Computed values

Formula, Functional, Remark, Result, experiment
GeSe(100)/cubic GaN(110) interface, r2SCAN+rVV10, -, work of separation 1.10 J/m²; shortest distance across 1.97 Å; interface dipole -0.355 eV, -
TaMoN(001)/PbS(100) interface, r2SCAN+rVV10, -, shortest distance across 2.73 Å; interface dipole -0.611 eV, -
Si(110)/AgAlTe2(101) interface, r2SCAN+rVV10, -, work of separation 1.30 J/m²; shortest distance across 2.44 Å; interface dipole 0.0163 eV, -
Cr2AlC(0001)/LaRu2(111) interface, r2SCAN+rVV10, -, work of separation 2.94 J/m²; shortest distance across 2.48 Å; contact potential 2.03 eV, -
monolayer LaOBr stacked on monolayer In2Se3-tet, HSE06 with r2SCAN's spin-orbit shift, -, calculated lower sheet's gap 1.50 eV; calculated upper sheet's gap 5.54 eV, -
Cu on GaP(110), r2SCAN with HSE06 band edges, this method failed a lab check: a barrier's change between two contacts on one III–V crystal; this method failed a lab check: a barrier's change between two nitrides or other such compounds on Si or Ge, electron barrier 1.23 eV; hole barrier 0.999 eV, "Cu on GaP: Schottky barrier for electrons = 1.2 eV (300 K, n-type)"
SrSn(010)/NiAl(110) interface, r2SCAN+rVV10, -, work of separation 1.24 J/m²; shortest distance across 2.78 Å; contact potential -2.77 eV, -
cubic GaN(100)/K2HgO2(001) interface, r2SCAN+rVV10, -, work of separation 1.28 J/m²; shortest distance across 1.93 Å; interface dipole 3.18 eV, -